ScNbRuRh [F4̄3m, No. 216], neutral Ru-on-Sc antisite defect (Ru_Sc), supercell of 32 atoms; HSE06; density of states within about 0.4 eV of the Fermi energy: 0.492 states/eV per atom
MnPt₄Ni₅ [P4/m, No. 83], neutral missing Pt atom (V_Pt), supercell of 30 atoms; optPBE-vdW; density of states within about 0.4 eV of the Fermi energy: 1.392 states/eV per atom; degree of spin polarisation around EF: -15.14 %; net spin magnetic moment per cell: 21.28 μB; maximum local spin moment: 3.370 μB
titanium trialuminide (TiAl₃) [I4/mmm, No. 139]; LAK; density of states within about 0.4 eV of the Fermi energy: 0.342 states/eV per atom
SrLaCu₂Sb₂ [P3̄m1, No. 164], K on the La site (K_La), 1/4 substitution; r²SCAN; density of states within about 0.4 eV of the Fermi energy: 0.325 states/eV per atom
HfRuGa₅ [P4/mmm, No. 123], neutral Ru-on-Ga antisite defect (Ru_Ga) (11-fold site), supercell of 28 atoms; mBEEF; density of states within about 0.4 eV of the Fermi energy: 0.422 states/eV per atom
Nb₂Mo₂AlC₃ [P6₃/mmc, No. 194], W on the Mo site (W_Mo), x_W = 6.25%; TASK; density of states within about 0.4 eV of the Fermi energy: 0.412 states/eV per atom
WC-type niobium(III) nitride; rev-vdW-DF2; density of states within about 0.4 eV of the Fermi energy: 0.159 states/eV per atom
RhAu2Zn3 [P4/mmm], neutral Zn-on-Au antisite, 24-atom cell; r²SCAN; density of states within about 0.4 eV of the Fermi energy: 0.261 states/eV per atom
Pt5InBi [P4/mmm], Cd substituting for Bi, 1 in 4; HSE06; density of states within about 0.4 eV of the Fermi energy: 0.316 states/eV per atom
LaRh₂PtB [P4/mmm, No. 123], neutral N at an interstitial site (Nᵢ), supercell of 30 atoms; r2SCAN+SOC; density of states within about 0.4 eV of the Fermi energy: 0.273 states/eV per atom
RuNiCu₈Al₂ [P3m1, No. 156], neutral missing Al atom (V_Al) (next to 8 Cu), supercell of 36 atoms; r2SCAN+SOC; density of states within about 0.4 eV of the Fermi energy: 0.539 states/eV per atom
Cs3RbK2Bi2 [P3m1]; GGA-PBEsol; density of states within about 0.4 eV of the Fermi energy: 0.764 states/eV per atom
Ti₄ZnAlC₂ [Amm2, No. 38]; GGA-PBEsol; density of states within about 0.4 eV of the Fermi energy: 0.594 states/eV per atom
CoRu₃Cu₂Al₆ [I4mm, No. 107]; GGA-PBEsol (remark: doubtful: the average over energy may be far from the value at the Fermi level itself, and can even change the other way); density of states within about 0.4 eV of the Fermi energy: 0.355 states/eV per atom
Sn₂HgS₃ [I4/mmm, No. 139], neutral S-on-Sn antisite defect (S_Sn), supercell of 30 atoms; r²SCAN; density of states within about 0.4 eV of the Fermi energy: 0.309 states/eV per atom
Mn₂ZnGa [P4/mmm, No. 123], Sn on the Ga site (Sn_Ga), 1/8 substitution; GGA-PBEsol; density of states within about 0.4 eV of the Fermi energy: 0.570 states/eV per atom; degree of spin polarisation around EF: -29.03 %; net spin magnetic moment per cell: 41.52 μB; maximum local spin moment: 2.654 μB
Ti4BN2 [Cmcm], neutral B vacancy, 42-atom cell; HSEsol; density of states within about 0.4 eV of the Fermi energy: 0.325 states/eV per atom
Zr₂PtPdAlGa [Amm2, No. 38]; r²SCAN; density of states within about 0.4 eV of the Fermi energy: 0.580 states/eV per atom; E_mix (ref. Zr₂PtPdGa₂ and Zr₂PtPdAl₂, both P6̄m2): 10.20 meV atom⁻¹
YZnGa₂ [P4/mmm, No. 123]; v2-sregTM; density of states within about 0.4 eV of the Fermi energy: 0.343 states/eV per atom
Mn₃FePt₂Ni₆ [Pmm2, No. 25], Ag on the Mn site (Ag_Mn) (next to 1 Fe, 8 Ni and 3 Pt), 1/6 substitution; mBEEF; density of states within about 0.4 eV of the Fermi energy: 0.625 states/eV per atom; degree of spin polarisation around EF: -31.29 %; net spin magnetic moment per cell: 34.21 μB; maximum local spin moment: 3.795 μB
BaAg₂Al₂ [P4/nmm, No. 129], neutral Al-on-Ag antisite defect (Al_Ag) (5-fold site), supercell of 30 atoms; HSE06; density of states within about 0.4 eV of the Fermi energy: 0.452 states/eV per atom
BaPtZn₃ [I4mm, No. 107]; HSE06; density of states within about 0.4 eV of the Fermi energy: 0.435 states/eV per atom
Zr₅Al₂Sb [Fmmm, No. 69], Pb on the Sb site (Pb_Sb), 1/4 substitution; LDA; density of states within about 0.4 eV of the Fermi energy: 1.179 states/eV per atom
A-site-ordered perovskite LaFe₄Cu₃O₁₂, neutral missing Fe atom (V_Fe), supercell of 40 atoms; BEEF-vdW; density of states within about 0.4 eV of the Fermi energy: 0.366 states/eV per atom; degree of spin polarisation around EF: -23.04 %; net spin magnetic moment per cell: 19.53 μB; maximum local spin moment: 3.513 μB
CaIrNiP₂ [I4̄m2, No. 119]; r2SCAN+rVV10+SOC; density of states within about 0.4 eV of the Fermi energy: 0.576 states/eV per atom
Ta₄VCrC₄ [R3̄m, No. 166], neutral missing C atom (Va_C) (next to 3 Ta and 3 V), supercell of 40 atoms; GGA-PBEsol; density of states within about 0.4 eV of the Fermi energy: 0.506 states/eV per atom; degree of spin polarisation around EF: 32.70 %; net spin magnetic moment per cell: 4.935 μB; maximum local spin moment: 1.301 μB
YPd5Te [P4/mmm], neutral Y vacancy, 28-atom cell; HSE06; density of states within about 0.4 eV of the Fermi energy: 0.292 states/eV per atom
Hf₃AlN [Cmcm, No. 63], Co on the Al site (Co_Al), 1/6 substitution; HSE06; density of states within about 0.4 eV of the Fermi energy: 0.408 states/eV per atom
Rh₃Cu [I4/mmm, No. 139]; LDA; density of states within about 0.4 eV of the Fermi energy: 1.492 states/eV per atom
Ta2VFe [Pm-3m]; r²SCAN; density of states within about 0.4 eV of the Fermi energy: 0.720 states/eV per atom
Y2Ge2Bi [P4/mbm]; MS0; density of states within about 0.4 eV of the Fermi energy: 0.525 states/eV per atom
NbWAlC [P3̄m1, No. 164], Ge on the Al site (Ge_Al), 1/8 substitution; r2SCAN-L; density of states within about 0.4 eV of the Fermi energy: 0.454 states/eV per atom